Computed values

According to HSE06, Al-site Li complexed with Al-site Ti in wurtzite AlN (charge 0, spin 1/2, about Cs symmetry, nucleus: N with 3 Al at 1.89 Å and 1 Li at 2.34 Å, with the most spin) has a nitrogen-14 hyperfine interaction tensor eigenvalue closest to zero of -13.4 MHz, a ¹⁴N principal hyperfine coupling constant (middle by magnitude) of -13.4 MHz, a largest-magnitude principal value of the ¹⁴N hyperfine tensor of 91.3 MHz and a core-polarization contribution to the ¹⁴N isotropic hyperfine coupling constant of -34.4 MHz.